Compound & Symmetry & System & Functional & Remark & Result \\
\hline
BaSrZr2O6 & P4/mmm & under biaxial strain of -0.8% in the (110) plane & GGA-PBEsol & - & reciprocal of the direction-averaged inverse hole effective mass 1.223 m_0 \\
silicon(IV) oxide & Cmcm & under biaxial strain of -0.5% in the (100) plane & r2SCAN meta-GGA & doubtful & reciprocal of the direction-averaged inverse hole effective mass 2.048 m_0 \\
ordered Ge1.5Si1.5N4 & P3 & under biaxial strain of +3% in the (11-20) plane & GGA-PBEsol & doubtful & reciprocal of the direction-averaged inverse hole effective mass 1.496 m_0; energy relative to the unstrained structure 23.60 meV per atom \\
ordered Cd0.6Zn0.4S & R3m & -2% [11-20] uniaxial strain & GGA-PBE & - & reciprocal of the direction-averaged inverse hole effective mass 0.378 m_0; energy relative to the unstrained structure 1.943 meV per atom; applied uniaxial stress (σ > 0 for tension) -1.200 GPa \\
HfSiC2 & R3m & - & GGA-PBE & doubtful & reciprocal of the direction-averaged inverse hole effective mass 1.349 m_0 \\
CuAlI4 & - & nanosheet & PBE+D3(BJ) & doubtful & reciprocal of the direction-averaged inverse hole effective mass 0.827 m_0 \\
InAl5Sb2As4 & Pmm2 & - & GGA-PBEsol & doubtful & reciprocal of the direction-averaged inverse hole effective mass 0.337 m_0 \\
Cd7S6Se & R3m & - & GGA-PBE & - & reciprocal of the direction-averaged inverse hole effective mass 0.371 m_0 \\